Calculated properties

compound; symmetry; case; functional; remark; result
Ag(111) + 6.9 O/nm² (adsorbed on the bare surface); -; surface unit cell of 0.86 nm²; r2SCAN+rVV10; "a rebuilt layer, which a real surface needn't reach; from a provisional projection"; "average ICOHP(O–Ag) (added O bound to 4 Ag, one or more of which sit over 0.6 Å above it) -1.85 eV; mean O–Ag bond index ICOBI for added O located more than 0.6 Å below the topmost of its 4 bonded Ag 0.29"
CH3 adsorbed on the Ir(211) surface with 1.6 preadsorbed acetylacetonate ligands per nm²; -; 1.82 nm² cell, acac: acetylacetonate; rev-vdW-DF2; "this method missed its lab check on clean surfaces; the layer has a lower arrangement that the search missed; the search may have missed a lower arrangement of the layer"; adsorption energy ΔE_ads (exothermic negative) -2.57 eV
one Al adatom on strained Au(111) (εxx = εyy = +3%); -; -; transition-state theory on PBEsol with r2SCAN+rVV10's prefactor; "not checked against measurements; the adatom is metastable, as it's lower once it enters or rearranges the surface; the prefactor is assumed, and may be tenfold off"; "surface exchange rate per path for the adatom at 25 °C 2.5e+10 s⁻¹; surface exchange rate per path for the adatom at 100 °C 7.4e+10 s⁻¹; surface exchange rate per path for the adatom at 250 °C 2.6e+11 s⁻¹"
alpha-Al2O3; R-3c; W on Al's site, net spin 1 μB at charge -2 and 0 μB at charge -3; HISS; "one charge is never the lowest (negative U); a lower state was found"; "mass-weighted lattice relaxation ΔQ between the -2 and -3 charge states 4.77 amu^½ Å; largest shift in atomic position between the relaxed -2 and -3 charge states 0.64 Å"